Calculated properties

orthorhombic PbN₂S₂ (#19), V_N⁰ (1-fold site), 40 atoms/cell
functional: DFT-r2SCAN
total magnetization of the cell: 1 Bohr magnetons
maximum local spin moment: 0.381 Bohr magnetons

Sr3V2O8 (R-3m), Ti substituting for Sr (10-fold site), 1 in 6
functional: DFT-r2SCAN
total magnetization of the cell: 2 Bohr magnetons
maximum local spin moment: 1.372 Bohr magnetons

orthorhombic K₈Au₂TeCl₅ (#65), long dopant–dopant distance
functional: DFT-r2SCAN
total magnetization of the cell: 2 Bohr magnetons
maximum local spin moment: 0.669 Bohr magnetons

ramsdellite TiO2 (Pnma), La substituting for Ti, 1 in 8
functional: optPBE-vdW
total magnetization of the cell: 0.997 Bohr magnetons
maximum local spin moment: 0.432 Bohr magnetons

trigonal CsInVCl₆ (#149), neutral vanadium interstitial, 27 atoms/cell
functional: DFT-r2SCAN
remark: not the ground state
total magnetization of the cell: 8 Bohr magnetons
maximum local spin moment: 2.483 Bohr magnetons

monoclinic MgMnBi₂S₄Cl₂ (#12), Clᵢ⁰, 30 atoms/cell
functional: DFT-r2SCAN
remark: not the ground state
total magnetization of the cell: 14 Bohr magnetons
maximum local spin moment: 4.428 Bohr magnetons

orthorhombic Cs₂MgPb (#63), V_Cs⁰, 32 atoms/cell
functional: DFT-HSE06
total magnetization of the cell: 1 Bohr magnetons
maximum local spin moment: 0.114 Bohr magnetons

β-Ga₂O₃, Ni_Ga (6-fold site), 12.5% Ni substitution
functional: DFT (LDA)
total magnetization of the cell: 1 Bohr magnetons
maximum local spin moment: 0.716 Bohr magnetons

tetragonal RbNaMg₂Bi₂ (#99), V_Mg⁰, 24 atoms/cell
functional: mBEEF
remark: doubtful
total magnetization of the cell: 0.403 Bohr magnetons
maximum local spin moment: 0.042 Bohr magnetons

Cs2SnHgBr6 (Fm-3m), neutral Sn vacancy, 40-atom cell
functional: HSE06+SOC
remark: doubtful
total magnetization of the cell: 1.987 Bohr magnetons

cubic Sr₃NBi (#221), Ge_N, 1/7 substitution
functional: WC
remark: doubtful
total magnetization of the cell: 0.175 Bohr magnetons
maximum local spin moment: 0.077 Bohr magnetons

monoclinic SrAl₄O₇ (#15), As_O (site 1 of 4), 1/28 substitution
functional: rev-vdW-DF2
total magnetization of the cell: 1 Bohr magnetons
maximum local spin moment: 0.315 Bohr magnetons